First-principles data

Calculations on Ag1 Ga1 Ni2 (space group P4/mmm) with HSE06 yield a density of states within about 0.4 eV of the Fermi level of 0.228 states/eV per atom. With r2SCAN+D3(BJ), we obtain for Ca1 Cd1 O6 Sn2 (space group Imm2) a lowest optical phonon at the zone centre (negative if imaginary) of 61.38 cm⁻¹, a mean electronic relative permittivity of 4.206 and a long-wavelength refractive index (mean over directions) of 2.051. With HSE06, we obtain for Br1 Cl1 H4 O2 V1 (space group Cm) (remark: not the ground state) a volume of 14.6 Å³ per atom. With GGA-PBEsol, we obtain for As2 Ca1 O8 Pt1 (space group C2/m) (biaxially strained by +1% in the (001) plane) a volume of 13.1 Å³ per atom. Calculations on BaHfSiO5 (space group C2/c) with r²SCAN (remark: without LO-TO splitting) yield a highest zone-center phonon of 940 cm⁻¹. Calculations on Ga1 Li2 Te4 Tl1 (space group I-4) with r²SCAN yield a calculated smallest direct gap of 1.369 eV. With r²SCAN, we obtain for Al1 In1 Sc1 (space group F-43m) a calculated band gap of 0.00 eV. Calculations on wurtzite GaN (space group P63mc) (+1.2% uniaxial strain along [1-100]) with r²SCAN yield a mean transverse strain of -0.291 %.